Task: estimate the GGA-PBE result for In substituting for Si (site 2 of 2) in YSi2NbO8 [I-4] (1 in 4).
Answer: total magnetization of the cell 1 μ_B and largest local magnetic moment (spin contribution) 0.135 μ_B